[r²SCAN on r²SCAN+rVV10 geometries] Mo(110), with half a layer of O in threefold hollows (2×1), N atom (in C2H8NSi; bonded to 2 C and Si, and to Mo of the surface) of reacted SiH3(NMe2) (split into C2H8NSi (on Mo and O) and H (on Mo)), coverage 0.89 per nm² (remark: other products may be lower): atoms-in-molecules (AIM) charge on N in the ground state = -1.51 e, q_Bader(N) with the core hole (hole charge included) = -1.33 e, core-hole-induced increase in the adsorbate's Bader electron count (overestimates CT) = 0.33
[r²SCAN on r²SCAN+rVV10 geometries] bare RuAl(110), N atom (in C4H12N2Si; bonded to 2 C and Si) of reacted SiH2(NMe2)2 (split into C4H12N2Si (on Al and Ru) and 2 × H (on Ru)), coverage 1.00 per nm² (remark: other products may be lower): atoms-in-molecules (AIM) charge on N in the ground state = -1.53 e, q_Bader(N) with the core hole (hole charge included) = -1.33 e, core-hole-induced increase in the adsorbate's Bader electron count (overestimates CT) = 0.69
[DFT-r2SCAN] sinoite (N₂OSi₂), Sn_Si, charge 0, atom: N with 2 Si at 1.70 Å and 1 Sn at 1.97 Å, 2.0 Å from the defect: QTAIM atomic charge of N in the ground state = -2.06 e, defect-induced change in the Bader charge on nitrogen = 0.25 e
[r²SCAN on r²SCAN+rVV10 geometries] pristine α-Al₂O₃(0001), N atom (bonded to H and 2 C, and to Al of the surface) of intact adsorbed HNMe2, coverage 0.73 per nm²: atoms-in-molecules (AIM) charge on N in the ground state = -1.29 e, q_Bader(N) with the core hole (hole charge included) = -1.25 e, core-hole-induced increase in the adsorbate's Bader electron count (overestimates CT) = 0.11
[DFT-r2SCAN] α-GaN, N_Ga, charge +2: Bader atomic charge at a single N site (distance to defect centre: 0.0 Å) = 0.07 e, Bader atomic charge at a single N site (distance to defect centre: 1.3 Å) = -0.72 e, average Bader charge of 2 N atoms 1.4 Å from the defect center = -0.89 e, Bader atomic charge at a single N site (distance to defect centre: 2.7 Å) = -1.58 e, average Bader charge of 2 Ga atoms 2.8 Å from the defect center = 1.60 e, average Bader charge of 2 Ga atoms 2.9 Å from the defect center = 1.61 e
[DFT-r2SCAN] Al₃Ti (space group I4/mmm, No. 139), V_Al–N complex, the lowest of the inequivalent Al sites, N next to 3 Al and 2 Ti: q_Bader(N) = -2.21 e, V_Bader(N) = 15.2 Å3
[r²SCAN on r²SCAN+rVV10 geometries] bare (0001) β-Si₃N₄, surface N atom (bonded to 3 Si; 0.4 Å below the adsorbate-free surface's top heavy atom; one of 2 alike) beside reacted WF6 (split into F4W (on N and Si) and 2 × F (on Si)), coverage 0.67 per nm² (remark: the surface is metastable, as it has a lower form; other products may be lower): atoms-in-molecules (AIM) charge on N in the ground state = -2.24 e, q_Bader(N) with the core hole (hole charge included) = -1.68 e, max–min spread in initial-state N 1s chemical shifts among like atoms = 0.12 eV
[DFT-r2SCAN] HfO₄Zr (space group Pc, No. 7), (Si_Hf + N_O) complex, polar orthorhombic phase, Hf and Zr in alternate (001) planes, charge -1, on the O site with 2 Hf at 2.12 to 2.24 Å and 2 Zr at 2.15 to 2.26 Å, atom: N with 1 Si at 1.67 Å, 2 Zr at 2.21 to 2.27 Å and 1 Hf at 2.23 Å, part of the defect: QTAIM atomic charge of N in the ground state = -1.93 e
[DFT-r2SCAN] wurtzite OZn (space group P6₃mc, No. 186), (Znᵢ + N_O) complex, charge +1, atom: N with 5 Zn at 1.94 to 2.03 Å, part of the defect: QTAIM atomic charge of N in the ground state = -1.50 e
[r²SCAN on r²SCAN+rVV10 geometries] OH-terminated α-cristobalite SiO₂(101) bearing 4.9 single Si–OH groups per square nanometer, N atom (in C8H23HfN4; bonded to H, N and Hf; accepting an H bond from O) of the adsorbed product of the step O-Hf(NEtMe)3* + Me2NNH2 → O-Hf(NEtMe)2(NHNMe2)* + HNEtMe (earlier: Hf(NEtMe)4 binds at O-H and loses NEtMe as HNEtMe), coverage 0.61 per nm² (remark: the product may have lower forms): atoms-in-molecules (AIM) charge on N in the ground state = -0.94 e, q_Bader(N) with the core hole (hole charge included) = -0.94 e, core-hole-induced increase in the adsorbate's Bader electron count (overestimates CT) = 0.14
[r²SCAN on r²SCAN+rVV10 geometries] bare TiN(100) surface, surface N atom (bonded to 5 Ti, and to Si of the adsorbate; 0.3 Å above the adsorbate-free surface's top heavy atom) beside the adsorbed product of the step SiMe3Cl → SiMe3* + Cl*, coverage 0.86 per nm² (remark: the product may have lower forms): atoms-in-molecules (AIM) charge on N in the ground state = -2.09 e, q_Bader(N) with the core hole (hole charge included) = -1.67 e
[r²SCAN on r²SCAN+rVV10 geometries] 1 ML H(fcc)/Ru(0001), N atom (in C11H24HfN3, which has no bond to the surface; bonded to H, 2 C and Hf) of reacted HfCp(NMe2)3 (turned into C11H24HfN3 (with H from the slab, with no bond to the surface)), coverage 0.99 per nm² (remark: other products may be lower; the hole is probably overscreened in this small cell; a charge-transfer final state, so the main line may lie higher): q_Bader(N) with the core hole (hole charge included) = -1.24 e, core-hole-induced increase in the adsorbate's Bader electron count (overestimates CT) = 0.50
[DFT-r2SCAN] hexagonal BN, V_N, at the measured lattice, charge +1, atom: N with 3 B at 1.41 to 1.48 Å, 2.5 Å from the defect (remark: the vacancy's electrons may be shared out unevenly): QTAIM atomic charge of N in the ground state = -2.22 e, defect-induced change in the Bader charge on nitrogen = 0.00 e
[DFT-r2SCAN] wurtzite AlN (space group P63mc), In on Al's site, charge 0, atom: N with 3 Al at 1.86 to 1.88 Å and 1 In at 2.09 Å, 2.1 Å from the defect: QTAIM atomic charge of N in the ground state = -2.18 e, defect-induced change in the Bader charge on nitrogen = 0.22 e
[r²SCAN on r²SCAN+rVV10 geometries] clean Pd(111), N atom (in C2H6N; bonded to 2 C, and to 2 Pd of the surface) of the adsorbed product of the step SiMe3(NMe2) → SiMe3* + NMe2*, coverage 0.95 per nm² (remark: the product may have lower forms): atoms-in-molecules (AIM) charge on N in the ground state = -0.95 e, q_Bader(N) with the core hole (hole charge included) = -1.09 e, core-hole-induced increase in the adsorbate's Bader electron count (overestimates CT) = 0.82
[r²SCAN on r²SCAN+rVV10 geometries] clean Rh(111), N atom (bonded to 2 C, and to Rh of the surface) of intact adsorbed pyridine, coverage 1.01 per nm²: atoms-in-molecules (AIM) charge on N in the ground state = -1.14 e, q_Bader(N) with the core hole (hole charge included) = -1.16 e, core-hole-induced increase in the adsorbate's Bader electron count (overestimates CT) = 0.83
[DFT-r2SCAN] additional N atom in a-Ti₄₂Si₈N₅₀, in one cell, at the most stable site, with nearby atoms Si 1.84, Ti 2.00, Ti 2.03, Ti 2.12, Ti 2.20 Å away (remark: a learned potential made the glass): partial charge on nitrogen from Bader analysis = -1.87 e, approx. partial volume V_N = 4.2 Å3, largest displacement magnitude among host atoms (on N) = 0.50 angstrom
[r²SCAN on r²SCAN+rVV10 geometries] clean surface of InGaZnO₄ in the amorphous phase, N atom (bonded to 2 C and Sn, and to Zn of the surface) of intact adsorbed Sn(NMe2)4, coverage 0.86 per nm² (remark: one small patch, and a learned potential made the glass): atoms-in-molecules (AIM) charge on N in the ground state = -1.21 e, q_Bader(N) with the core hole (hole charge included) = -1.18 e, core-hole-induced increase in the adsorbate's Bader electron count (overestimates CT) = 0.27
[RPBE] Ni (space group Fm3̄m, No. 225), vacancy-trapped nitrogen, ferromagnetic, N next to 5 Ni: q_Bader(N) = -0.95 e, V_Bader(N) = 8.6 Å3, N magnetic moment = 0.02 μ_B, total magnetic moment difference M_defect − M_perfect = -3.0 μ_B
[DFT-r2SCAN] amorphous HfO₂ capacitor with TiN(001) electrodes and 5.2 excess O atoms per nm², N atom (bonded to 1 C at 1.32 Å, 2 Ti at 2.05 to 2.10 Å and 1 Hf at 2.28 Å; bonded to the added C; 1.2 Å outside the electrode's outer plane) at interstitial C (in the electrode's outer plane) in a stack (remark: one small model of the interface; the stack has a lower, rebuilt form; includes a wider rearrangement of the stack; atoms move off their sites): nitrogen net charge from Bader partitioning of the ground-state density = -1.47 e
[r²SCAN on r²SCAN+rVV10 geometries] hydroxylated hexagonal La2O3(0001), with 10.0 OH per nm², N atom (in C9H17N2Zr; bonded to 2 C and Zr; accepting an H bond from O; one of 2 alike) of the adsorbed product of the step O-H* + ZrCp(NMe2)3 → O-Zr(C5H5)(NMe2)2* + HNMe2, coverage 0.83 per nm² (remark: one of several forms of this termination; the surface is metastable, as it has a lower form; the product may have lower forms): atoms-in-molecules (AIM) charge on N in the ground state = -1.27 e, max–min spread in initial-state N 1s chemical shifts among like atoms = 0.22 eV
[DFT-r2SCAN] rutile GeO₂ (space group P4₂/mnm, No. 136), (V_O + N_O) complex, charge +1, atom: N with 3 Ge at 1.79 to 1.93 Å, part of the defect: QTAIM atomic charge of N in the ground state = -1.55 e
[r²SCAN on r²SCAN+rVV10 geometries] bare NiAl(110) surface, N atom (bonded to 2 C and Si) of intact adsorbed SiH2(NMe2)2, coverage 1.08 per nm² (remark: the hole is probably overscreened in this small cell): q_Bader(N) with the core hole (hole charge included) = -1.34 e, core-hole-induced increase in the adsorbate's Bader electron count (overestimates CT) = 0.65
[DFT-r2SCAN] Pt (space group Fm3̄m, No. 225), vacancy-trapped nitrogen, N next to 4 Pt (remark: run without spin, though r2SCAN would give the crystal moments): q_Bader(N) = -0.66 e, V_Bader(N) = 7.1 Å3
[r²SCAN (VASP)] AlP (space group F4̄3m, No. 216), substitutional N on the P site at the (111) intrinsic stacking fault, charge 0: nitrogen Bader net charge at the nearest site to the fault plane = -2.4 e, d_min(N–Al) at the site closest to the fault plane = 2.011 angstrom, off-site shift Δr(N) at the site closest to the fault = 0.00 angstrom, nitrogen Bader net charge away from the fault (bulk-like site) = -2.4 e, distance from N to its nearest Al neighbor in the bulk-like region far from the fault = 2.008 angstrom, N off-site displacement (far from the fault plane) = 0.00 angstrom
[r²SCAN on r²SCAN+rVV10 geometries] bare GaAs(110) surface, N atom (in C2H6N; bonded to 2 C, and to Ga of the surface) of the adsorbed product of the step SiMe3(NMe2) → SiMe3* + NMe2*, coverage 0.74 per nm² (remark: the product may have lower forms): atoms-in-molecules (AIM) charge on N in the ground state = -1.28 e, q_Bader(N) with the core hole (hole charge included) = -1.20 e, core-hole-induced increase in the adsorbate's Bader electron count (overestimates CT) = 0.33
[r²SCAN on r²SCAN+rVV10 geometries] clean c-TaN(100) with a distorted structure, surface N atom (bonded to 4 Ta, and to C of the adsorbate; 0.3 Å above the adsorbate-free surface's top heavy atom) beside intact adsorbed acetic acid, coverage 0.65 per nm² (remark: the thin slab distorts; the surface is metastable, as it has a lower form; at best metastable, as a reacted form is lower): atoms-in-molecules (AIM) charge on N in the ground state = -1.45 e, q_Bader(N) with the core hole (hole charge included) = -1.29 e
[r²SCAN on r²SCAN+rVV10 geometries] clean NiSi(010) (Pnma setting, b the shortest axis), N atom (bonded to H, C and N, and to Ni of the surface) of intact adsorbed benzotriazole, coverage 0.89 per nm² (remark: the thin slab distorts; the surface is metastable, as it has a lower form): atoms-in-molecules (AIM) charge on N in the ground state = -0.85 e, q_Bader(N) with the core hole (hole charge included) = -0.97 e, core-hole-induced increase in the adsorbate's Bader electron count (overestimates CT) = 0.61
[r²SCAN on r²SCAN+rVV10 geometries] (100)-oriented Si₀.₅Ge₀.₅ with a bare surface (tilted dimers, p(2×2) superstructure), N atom (bonded to 2 C, and to Si of the surface) of intact adsorbed pyridine, coverage 0.82 per nm² (remark: one random arrangement of the alloy; less sure, as electrons probably drifted into a level that the hole pulls down): q_Bader(N) with the core hole (hole charge included) = -1.35 e, core-hole-induced increase in the adsorbate's Bader electron count (overestimates CT) = 0.52
[r²SCAN on r²SCAN+rVV10 geometries] bare Si(100) slab with p(2×2) dimer buckling, N atom (bonded to 3 H, and to Si of the surface) of intact adsorbed NH3, coverage 0.85 per nm²: atoms-in-molecules (AIM) charge on N in the ground state = -1.39 e, q_Bader(N) with the core hole (hole charge included) = -1.36 e, core-hole-induced increase in the adsorbate's Bader electron count (overestimates CT) = 0.29
[r²SCAN on r²SCAN+rVV10 geometries] HfO₂ (amorphous, 6.7 surface OH per nm²), N atom (in C11H24HfN3; bonded to 2 C and Hf; one of 2 alike) of reacted HfCp(NMe2)3 (split into C9H17HfN2 (on O) and C2H7N (with H from the slab, with no bond to the surface)), coverage 0.84 per nm² (remark: one small patch, and a learned potential made the glass; other products may be lower): atoms-in-molecules (AIM) charge on N in the ground state = -1.27 e, q_Bader(N) with the core hole (hole charge included) = -1.19 e, core-hole-induced increase in the adsorbate's Bader electron count (overestimates CT) = 0.11, max–min spread in initial-state N 1s chemical shifts among like atoms = 0.08 eV
[r²SCAN on r²SCAN+rVV10 geometries] clean Cu(111), N atom (bonded to C) of intact adsorbed CN, coverage 1.14 per nm²: atoms-in-molecules (AIM) charge on N in the ground state = -1.13 e, q_Bader(N) with the core hole (hole charge included) = -1.10 e, core-hole-induced increase in the adsorbate's Bader electron count (overestimates CT) = 0.76